H-occupied O vacancy in amorphous Ga-Zn oxide with Ga:Zn = 5:1, 24 sampled sites that can trap electrons, Fermi level at the conduction band minimum by HISS (remark: a learned potential made the glass; not checked against measurements) → share of sites whose stable charge is -1 75 %, share of sites whose stable charge is +1 25 %